DFT results

YSc5N6 (P-3m1, #164); optB88-vdW; density of states within about 0.4 eV of the Fermi energy: 0.035 states/eV per atom
ordered Sr0.5Ca0.5Sb2 (P-1, #2); vdW-DF-cx; formation energy from the elements: -0.73 eV per atom
La2SnGe (Pm); BEEF-vdW; density of states within about 0.4 eV of the Fermi energy: 0.831 states/eV per atom
PdInSn (Ima2, #46); DFT-PBEsol; atomic volume: 20.1 Å^3/atom